| crystal | symmetry | theory | lowest ω_opt(Γ) (< 0 if imaginary) [1/cm] |
|---|---|---|---|
| Zr-Ta compound ZrTa2 | Fd-3m | vdW-DF-cx | 62.10 |